Calculated properties

Calculations on Nb8Re [I4/mmm] with PBEsol yield a volume per atom of 17.1 Å³ per atom.